crystal	symmetry	case	method	result
Ag2In	Pmm2	-1.2% biaxial strain in the (100) plane	PET-OMAD-S (machine-learned potential)	mean atomic volume 18.6 Å^3/atom
GeSiO4	Cmmm	uniaxial ε_[100] = +2%, ε⊥ = 0	GW (G0W0@PBE)	theoretical minimum vertical band gap 5.274 eV
CoNiSSe	P-6m2	-	r²SCAN	DOS within ~0.4 eV of EF 0.774 states/eV per atom
FeIrPt2	Fm-3m	-	SevenNet-0 (machine-learned potential)	C11 210.0 GPa; C12 281.4 GPa; C44 101.6 GPa
rhombohedral BiAlO3	R3c	-	GGA-PBE	mean atomic volume 11.5 Å^3/atom
NaMg4LaP4	P2/m	-	GGA-PBEsol	lowest zone-centre optic mode frequency (negative when imaginary) 104.9 cm-1
InS	-	2D form	GGA-PBE	a 3.919 Å; mean nearest-neighbor separation 2.551 Å; distance between the outermost atomic planes 5.183 Å; shortest bond length from S to its first coordination sphere 2.551 Å; longest center-to-vertex distance in the S coordination polyhedron 2.551 Å
WMoReS6	-	2D form, in-plane uniaxial ε = +1.2%, ⊥ shortest lattice translation	r²SCAN	in-plane transverse strain -0.365 %
WMoS2Se2	P-6m2	(0001)-plane biaxial strain: +2%	PBE+D3(BJ)	E(ε) − E(0) 11.31 meV/atom; average of the two in-plane principal stresses (tension taken as positive) 4.840 GPa
ZrTi3Si4	Pm	+3% biaxial strain in the (100) plane	GGA-PBEsol	DOS within ~0.4 eV of EF 0.421 states/eV per atom; E(ε) − E(0) 25.01 meV/atom; average of the two in-plane principal stresses (tension taken as positive) 8.544 GPa
LiGaC	P63/mmc	-	MS2	lowest zone-centre optic mode frequency (negative when imaginary) -118.4 cm-1
RuCoNiSi6	P3m1	-	GGA-PBEsol	a 3.822 Å; lattice parameter c 9.517 Å; density 5.340 g/cm3; mean nearest-neighbor separation 2.315 Å; shortest bond length from Co to its first coordination sphere 2.257 Å; longest center-to-vertex distance in the Co coordination polyhedron 2.343 Å